Crystal, Method, Remark, Result
2% biaxially compression-strained free-standing 2H-MoS2 monolayer carrying a single Ti adatom, r2SCAN+rVV10, the same atoms are lower as another defect; not checked against measurements, E_form of the neutral defect relative to bulk hcp Ti 2.54 eV
single In adatom on a freestanding 1T-HfSe2 monolayer, rev-vdW-DF2, depends on the cell's size; not checked against measurements, "E_f(q = 0), referenced to bulk In 0.16 eV"